Calculations on InAlP2 (P-4m2) with C on 3.12% of the P sites (6.8×10²⁰ cm⁻³) (ordered alloy, periodic array of neutral dopants, at the undoped r2SCAN lattice, no spin-orbit coupling) with TASK on r2SCAN geometries (remark: not checked against measurements) yield a shift of the valence band edge on doping (aligned at the host's cores) of 0.064 eV, a spectral weight kept by the valence band edge of 99 %, a share of the valence band edge on C of 2.8 %, a shift of the conduction band edge on doping (aligned at the host's cores) of 0.051 eV, a spectral weight kept by the conduction band edge of 99 % and a share of the conduction band edge on C of 1.1 %.
Calculations on GaP (F-43m) with O on 1.56% of the P sites (3.9×10²⁰ cm⁻³) (periodic array of neutral dopants, at the undoped r2SCAN lattice, no spin-orbit coupling) with TASK on r2SCAN geometries (remark: not checked against measurements) yield a shift of the valence band edge on doping (aligned at the host's cores) of -0.034 eV, a spectral weight kept by the valence band edge of 96 %, a share of the valence band edge on O of 0.4 %, a spin splitting of the valence band edge (minority minus majority) of 0.005 eV, a shift of the conduction band edge on doping (aligned at the host's cores) of 0.024 eV and a spectral weight kept by the conduction band edge of 96 %.
Calculations on 2H-WS$_{2}$ (P63/mmc) with a substitutional Cl_S density of 5.7×10²⁰ cm⁻³ (1.56% of the S sublattice) (3D bulk layered phase, charge-neutral ordered dopants, undoped r2SCAN+rVV10 cell, dopant site with only a mirror plane (m), no spin-orbit) with TASK on r2SCAN+rVV10 geometries (remark: not checked against measurements; another form is close in energy, and other methods may prefer it) yield a shift of the valence band edge on doping (aligned at the host's cores) of -0.013 eV, a spectral weight kept by the valence band edge of 99 %, a share of the valence band edge on Cl of 0.2 %, a spin splitting of the valence band edge (minority minus majority) of 0.019 eV, a shift of the conduction band edge on doping (aligned at the host's cores) of -0.044 eV and a spectral weight kept by the conduction band edge of 72 %.
With r2SCAN, we obtain for phosphorus-doped R3m InGaZnO$_{4}$ with a dopant concentration of 1.4×10²¹ cm⁻³ (11.1% of the gallium sites) (Ga and Zn on separate crystal planes, periodically arranged neutral dopants, cell fixed to the undoped r2SCAN one, site point group m, spin-orbit interaction omitted) (remark: not checked against measurements; another form is close in energy, and other methods may prefer it) a shift of the valence band edge on doping (aligned at the host's cores) of -0.105 eV, a spectral weight kept by the valence band edge of 94 %, a share of the valence band edge on P of 0.1 %, a shift of the conduction band edge on doping (aligned at the host's cores) of -0.189 eV, a spectral weight kept by the conduction band edge of 96 % and a share of the conduction band edge on P of 1.9 %.
Calculations on C_N-doped cubic BN (F-43m) at 6.25% N-site occupancy (5.3×10^21 cm^-3) (non-SOC calculation, ordered array of neutral impurities, host at its undoped r2SCAN lattice constants) with TASK on r2SCAN geometries (remark: not checked against measurements) yield a shift of the valence band edge on doping (aligned at the host's cores) of 0.594 eV, a spectral weight kept by the valence band edge of 85 %, a share of the valence band edge on C of 15 %, a shift of the conduction band edge on doping (aligned at the host's cores) of 0.221 eV, a spectral weight kept by the conduction band edge of 99 % and a share of the conduction band edge on C of 2.0 %.
Calculations on 2H-WSe2 (P63/mmc) with Sb on 6.25% of the Se sites (2.0×10²¹ cm⁻³) (bulk layered crystal, periodic array of neutral dopants, at the undoped r2SCAN+rVV10 lattice, no spin-orbit coupling) with HSE06 on r2SCAN+rVV10 geometries (remark: not checked against measurements) yield a shift of the valence band edge on doping (aligned at the host's cores) of 0.183 eV, a spectral weight kept by the valence band edge of 95 %, a share of the valence band edge on Sb of 5.8 %, a shift of the conduction band edge on doping (aligned at the host's cores) of 0.026 eV, a spectral weight kept by the conduction band edge of 96 % and a share of the conduction band edge on Sb of 3.5 %.
With HSE06 on r2SCAN geometries, we obtain for diamond (Fd-3m) with Ge on 0.781% of the C sites (1.4×10²¹ cm⁻³) (periodic array of neutral dopants, at the undoped r2SCAN lattice, no spin-orbit coupling) (remark: not checked against measurements) a shift of the valence band edge on doping (aligned at the host's cores) of 0.126 eV, a spectral weight kept by the valence band edge of 91 %, a share of the valence band edge on Ge of 4.2 %, a shift of the conduction band edge on doping (aligned at the host's cores) of -0.013 eV, a spectral weight kept by the conduction band edge of 98 % and a share of the conduction band edge on Ge of 2.2 %.
With TASK on r2SCAN geometries, we obtain for Bi-doped In$_{2}$O$_{3}$ (Ia-3, 4.8×10²⁰ cm⁻³, 1.56% of In sites substituted) (periodically repeated neutral dopants, site with 6 O neighbors and point symmetry -3, r2SCAN lattice constants of the pristine host, no SOC) (remark: not checked against measurements; another form is close in energy, and other methods may prefer it) a shift of the valence band edge on doping (aligned at the host's cores) of -0.012 eV, a spectral weight kept by the valence band edge of 99 %, a share of the valence band edge on Bi of 0.1 %, a shift of the conduction band edge on doping (aligned at the host's cores) of 0.165 eV, a spectral weight kept by the conduction band edge of 87 % and a share of the conduction band edge on Bi of 2.4 %.
With r2SCAN, we obtain for Zn$_{2}$SnO$_{4}$ (P$_{4122}$) with 6.25% Ce substitution for Zn (1.5×10²¹ cm⁻³) (periodically repeated neutral dopants, site with 4 O neighbors and point symmetry 2, r2SCAN lattice constants of the pristine host, no SOC) (remark: not checked against measurements) a shift of the valence band edge on doping (aligned at the host's cores) of -0.069 eV, a spectral weight kept by the valence band edge of 94 %, a share of the valence band edge on Ce of 0.3 %, a spin splitting of the valence band edge (minority minus majority) of 0.000 eV, a shift of the conduction band edge on doping (aligned at the host's cores) of 0.081 eV and a spectral weight kept by the conduction band edge of 90 %.
With r2SCAN, we obtain for GaSb (F-43m) with Zn on 6.25% of the Ga sites (1.1×10²¹ cm⁻³) (periodic array of neutral dopants, at the undoped r2SCAN+rVV10 lattice, no spin-orbit coupling) (remark: not checked against measurements) a shift of the valence band edge on doping (aligned at the host's cores) of 0.113 eV, a spectral weight kept by the valence band edge of 98 %, a share of the valence band edge on Zn of 2.0 %, a shift of the conduction band edge on doping (aligned at the host's cores) of 0.129 eV, a spectral weight kept by the conduction band edge of 96 % and a share of the conduction band edge on Zn of 1.5 %.
Calculations on Si3Ge (P-4m2) with N on 1.04% of the Si sites (3.8×10²⁰ cm⁻³) (ordered alloy, periodic array of neutral dopants, site beside 4 Si, at the undoped r2SCAN lattice, site symmetry m, no spin-orbit coupling) with TASK on r2SCAN geometries (remark: not checked against measurements; another form is close in energy, and other methods may prefer it) yield a shift of the valence band edge on doping (aligned at the host's cores) of -0.016 eV, a spectral weight kept by the valence band edge of 94 %, a share of the valence band edge on N of 1.0 %, a spin splitting of the valence band edge (minority minus majority) of -0.012 eV, a shift of the conduction band edge on doping (aligned at the host's cores) of 0.006 eV and a spectral weight kept by the conduction band edge of 97 %.